Computed values

free-standing HfO2 slab (parent phase: polar orthorhombic Pca21, orientation: (001), cation layers: 6), polar c axis, 1 O replaced by 2 F apiece on each surface per 26 Å² cell, faces labeled by the as-cut polarization
functional: LDA on r2SCAN+rVV10 geometries
remark: not checked against measurements
energy of the parent bulk crystal relative to the bulk monoclinic (P21/c) phase: 48.6 meV per cation

the aqueous cleavage of the Ge-Si bond of GeH2(OH)-SiH3 (a cluster model of SiGe) by water, 3 further explicit waters, in pure water, direct path with no adduct
functional: ωB97M-V/SMD//B3LYP-D4
remark: this method missed its lab check
complexation free energy at 25 °C (reactant complex minus separated reactants): 13.8 kJ/mol
TS1 Gibbs energy at 25 °C referenced to the separated reactants (germanium–oxygen bond formation, germanium–silicon bond cleavage and hydrogen transfer): 168.4 kJ/mol
intermediate free energy referenced to the free reactants (bond broken, entering group bonded to the centre, 25 °C): 151.4 kJ/mol
Gibbs free energy of the product complex relative to the separated reactants at 25 °C: -8.0 kJ/mol

SiO2 over Si3N4, N atom (bonded to 3 Si at 1.71 to 1.74 Å; 4.6 Å from the defect's centre; 1.8 Å into the amorphous Si3N4 from the interface) at an O vacancy (charge 0; 1.4 Å into the amorphous SiO2 from the interface) in a stack
functional: r2SCAN ΔSCF on HSE06 geometries
remark: atoms' shifts narrowly missed their lab check; one small model of the interface; atoms move off their sites
N 1s BE shift vs. the same atom without the defect: -0.20 eV

reaction 1/2 [RhCl(PF3)2]2(g) + 1/3 NH3(g) → Rh(s) + 2 PF3(g) + 1/6 N2(g) + HCl(g)
functional: r2SCAN+rVV10//rev-vdW-DF2
remark: this method missed its lab check, putting depositions too far uphill
ZPE-uncorrected reaction energy (electronic energies only): 1.96 eV
ΔG_rxn (200 °C, each gas at 1 bar): -0.01 eV
ΔG_rxn (300 °C, each gas at 1 bar): -0.36 eV
ΔG_rxn (400 °C, each gas at 1 bar): -0.71 eV

reaction Ti(N(CH3)2)4* → Ti(CH3NCH2)(N(CH3)2)3* + H* on Si-terminated C54-TiSi2(111) precovered with 8.8 Si per nm², in-plane cell area 1.82 nm²
functional: optB88-vdW//rev-vdW-DF2
remark: the same calculation in rev-vdW-DF2 missed its lab check on clean surfaces' barriers; the barrier may be far too high, as the path may not begin at the reactant's lowest pose; the search may have missed a lower arrangement of the layer
activation energy (E_a) relative to the adsorbed reactant state: 1.20 eV
apparent activation energy relative to the gas-phase reactant: -0.60 eV

α-Al2O3 [R-3c, rhombohedral], phosphorus-for-oxygen substitution (P_O), charge state -1, C2 symmetry
functional: RPBE at r2SCAN's lattice
average P–Al bond length over 4 bonds to the defect P: 2.119 Å

reaction Co(iPr-amd)* + H* → Co* + HiPr-amd* on Co(0001), HiPr-amd: N,N'-diisopropylacetamidine, iPr-amd: N,N'-diisopropylacetamidinate
functional: r2SCAN+rVV10//rev-vdW-DF2
remark: the same calculation in rev-vdW-DF2 missed its lab check; its magnetic state may differ from rev-vdW-DF2's; the saddle is only one stage's, and another may be higher; DFT didn't follow the whole path
E_TS − E_IS, with the reactants adsorbed separately as the initial state: 1.82 eV

H-covered Ru(0001) (θ = 1 ML, fcc sites), surface Ru atom (bonded to 9 Ru, and to F of the adsorbate; level with the adsorbate-free surface's top heavy atom) beside reacted ClF3 (split into ClF2 (on Ru) and F (on Ru)), coverage = 0.99/nm2
functional: r2SCAN ΔSCF on r2SCAN+rVV10 geometries
remark: its lab check passed, but had no case like this; other products may be lower
binding energy E_b of the ruthenium 3d5/2 level with respect to the Fermi energy after calibration to one experimental line: 280.15 eV
Ru 3d5/2 BE shift from the substrate signal: 0.15 eV
initial-state contribution to the Ru 3d5/2 core-level shift relative to the substrate peak: 0.23 eV
core-hole screening contribution to the Ru 3d5/2 BE shift relative to the substrate signal: -0.08 eV

interstitial H near the Al2O3/Al0.25Ga0.75N(0001) interface, 4.6 Å into the Al0.25Ga0.75N from interface 1, the Ga face, (0001), of Al0.25Ga0.75N against Al2O3, bonded to 1 N at charge +1, bonded to 1 Al + 2 Ga at charge -1, Fermi level at the VBM of Al0.25Ga0.75N, against H2 molecules
functional: r²SCAN
remark: one site in one model; the H stays a proton, with its electrons on the stack's own atoms; not checked against measurements
E_f (q = 0): 2.80 eV

hexagonal YRh3B2 [P6/mmm, hexagonal], crystal structure from r2SCAN
functional: LAK + Boltzmann transport with a constant mean free path
remark: the same calculation in r2SCAN missed its lab check; a component's sign depends on the scattering that is assumed; so anisotropic that a polycrystal's value can lie far from the mean
ordinary R_H (B ∥ a, B → 0, 295 K): 1.33 ×10⁻¹⁰ m³/C
ordinary part of the weak-field Hall coefficient at 295 K for H//c (R_H < 0 if electron-like): 0.390 ×10⁻¹⁰ m³/C
orientation-averaged normal Hall coefficient at 295 K (low field, negative for n-type conduction): 1.02 ×10⁻¹⁰ m³/C

anatase-type TiO2 doped with 1 Ti-site La and 1 O-site F per 16 formula units, most stable configuration found, fully relaxed cell
functional: LDA
remark: the same calculation in r2SCAN+rVV10 missed its lab check; the rutile cell is partly reconstructed; the rutile cell can't hold a distortion that may lower it; these methods wrongly put other TiO2 phases below rutile
total energy referenced to the rutile polymorph: -48.6 meV per formula unit

Zn on Ge's site in free-standing monolayer GeSe (puckered)
functional: HSE
remark: such sites, shapes and spins missed their lab check
overall spin moment when the charge is +2: 0.0 μB
nearest-neighbor distance of the Zn atom (to Se) in the +2 charge state: 2.42 Å
Zn Bader charge, charge state +2: 0.83 e
overall spin moment when the charge is 0: 0.0 μB
nearest-neighbor distance of the Zn atom (to Se) in the 0 charge state: 2.38 Å
Zn Bader charge, charge state 0: 0.80 e

gas-phase reaction Ir(iPr-amd)(chd) + NH3 → Ir(NH2)(chd) + HiPr-amd, chd: 1,3-cyclohexadiene, iPr-amd: N,N'-diisopropylacetamidinato
functional: ωB97M-V
remark: not checked against measurements; the saddle lies below the separated products; the barrier from the reactants' complex may be much higher
Δ‡H (one step, 298 K, from separated reactants): 28.2 kJ/mol
apparent Gibbs free energy barrier of the single step at 298 K and 1 bar, relative to infinitely separated reactants: 79 kJ/mol
apparent Gibbs free energy barrier of the single step at 500 K and 1 bar, relative to infinitely separated reactants: 113 kJ/mol
apparent Gibbs free energy barrier of the single step at 700 K and 1 bar, relative to infinitely separated reactants: 147 kJ/mol
entropic term ΔS‡ of the one-step barrier at 298 K and 1 bar, measured from separated reactants: -170 J/(mol K)

oxidative addition reaction RhCl(PF3) + CH3CH2I → Rh(C2H5)ClI(PF3) in the gas phase
functional: PW6B95-D3(BJ)//ωB97X-D3(BJ)
remark: the same calculation in ωB97M-V missed its lab check on transition metals' reaction enthalpies
Δ_rH(298 K): -180.9 kJ/mol

t-HfO2:Sr (P42/nmc) with 6.25% Sr on the cation sublattice and 3.12% charge-compensating V_O on the O sublattice, coherent with the (111) plane of the polar phase at -2% biaxial strain, in its own most stable orientation, one SQS supercell (Hf30Sr2O62)
functional: LDA
remark: not checked against measurements; the tetragonal cell is distorted, and is tetragonal only on average
computed bandgap energy (counting any defect levels): 4.08 eV

an antiparallel bilayer of PtSe2 on HfS2 sliding from AbC AcB to AbC BaC stacking, sites lettered from the bottom, anions in capitals, strained to a common lattice
functional: r2SCAN+rVV10
remark: not checked against measurements
sliding barrier (out of AbC AcB stacking): 21.80 meV per unit cell
sliding barrier per area (out of AbC AcB stacking): 1.882 meV/Å²
sliding barrier (out of AbC BaC stacking): 6.97 meV per unit cell
peak interlayer shear stress (out of AbC AcB stacking): 381 MPa

MoF4 surface species on a Mo5Si3(110) slab with silicon termination
functional: optB88-vdW//rev-vdW-DF2
remark: the same calculation in rev-vdW-DF2 missed its lab check on binding energies
harmonic Gibbs free energy of adsorption at 10 Pa and 200 °C: -1.12 eV
harmonic Gibbs free energy of adsorption at 10 Pa and 300 °C: -0.81 eV
harmonic Gibbs free energy of adsorption at 10 Pa and 400 °C: -0.51 eV

amorphous InGaZnO4 of low density (5.53 g/cm³), Ga atom (bonded to 5 O; 3.76 Å from the defect) at an O vacancy (charge +2; the missing O was bonded to 2 Ga and 1 Zn; nearest metals Ga at 1.8 Å, Zn at 2.0 Å, Ga at 2.1 Å, Ga at 3.3 Å and Ga at 3.7 Å)
functional: LAK on r2SCAN geometries
remark: such values missed their lab check; a learned potential made the glass
⁷¹Ga quadrupole coupling constant (C_Q): 17.8 MHz

TS structure for the gas-phase reaction between WCl5 and Si(OH)(CH3)(OSiH3)2 forming W(OSi(CH3)(OSiH3)2)Cl4 with loss of HCl, doublet path; second reactant: a molecular model of a silanol beside a methyl; surface modeled: a low-k organosilicate
functional: ωB97X-D3(BJ)
imaginary frequency magnitude: 979 1/cm
net charge of the first reactant fragment from Hirshfeld population analysis: 0.01 e
summed atomic spin populations Σρ_spin of the reactant 1 fragment: 0.99

β-Si3N4 (0001) with surface densities of 6.0 nm⁻² for NH2 and 6.0 nm⁻² for NH, W atom (in C10H24N3W; bonded to 3 N, and to N of the surface) of the adsorbed product of the step N-H* + W(NtBu)2(NMe2)2 → N-W(NtBu)2(NMe2)* + HNMe2, coverage = 0.67/nm2
functional: r2SCAN ΔSCF on r2SCAN+rVV10 geometries
remark: its lab check passed, but had no case like this; its calibration, in a metal, may not carry over; the product may have lower forms; less sure for a transition metal in a compound
binding energy E_b of the tungsten 4f7/2 level with respect to the vacuum level of the surface without adsorbates (calibrated to one measured line): 37.33 eV

a-SiO2 slab with 4.1 surface OH per nm², reaction [C6H4N3]* + MoO2Cl2 → Cl* + [C6H4N3]MoO2Cl at a full inhibitor layer of benzotriazole (bound by benzotriazole + OH* → C6H4N3* + H2O; 2.1 per nm²), A = 1.45 nm² per cell
functional: r2SCAN+rVV10
remark: not checked against measurements; an unconfirmed saddle; one patch of a glass that a learned potential made; the slab has a lower form
energy of the transition state with respect to the separated reactants: 0.30 eV
E_a from the adsorbed state: 1.42 eV

gas-phase dissociative ionization e⁻ + AlHMeCl → AlHMe⁺ + Cl + 2 e⁻
functional: B2GP-PLYP-D3(BJ)//ωB97X-D3(BJ)
remark: not checked against measurements
thermodynamic energy threshold E_thr at 0 K: 11.71 eV

Ru + Os system (two neutral atoms in free space), collision treated classically, repulsive wall only, lowest state found, as a function of relative translational energy
functional: scalar-relativistic r2SCAN
remark: not checked against measurements
σ_m at 100 eV: 4.76 Å²
σ_m at 300 eV: 3.28 Å²
σ_m at 1000 eV: 1.98 Å²
σ_m at 3000 eV: 1.12 Å²

otherwise H-covered (0001) surface of 4H-SiC, reaction SiH3* → SiH2* + H* (decomposition of an adsorbed fragment; the group's H moves to a surface Si atom that is two bonds from its site) at two neighbouring top atoms (Si-SiH3 and bare Si), A = 0.98 nm² per surface cell
functional: rev-vdW-DF2//r2SCAN+rVV10
remark: not checked against measurements
reaction energy (ΔE_rxn): -0.07 eV